* orthorhombic Li2MgI4 in Cmmm: HSE06+SOC calculated widest band gap in the vicinity of the Fermi level 3.966 eV, calculated HOMO-LUMO gap 3.966 eV
* CuHgF5 in P-1, Al substituting for Hg, 1 in 4: hybrid DFT (HSE06) (remark: doubtful) calculated widest band gap in the vicinity of the Fermi level 2.154 eV
* rhombohedral Na2AgSbBr6 in R3: DFT (r2SCAN) calculated widest band gap in the vicinity of the Fermi level 2.213 eV, calculated HOMO-LUMO gap 2.213 eV
* triclinic zinc metatitanate (ZnTiO3) in P-1, neutral V_O center (2-fold site), 30-atom supercell: DFT (r2SCAN) calculated widest band gap in the vicinity of the Fermi level 2.415 eV, calculated HOMO-LUMO gap 2.415 eV; vs measured: undoped ZnTiO3 (R-3): band gap 3.1 eV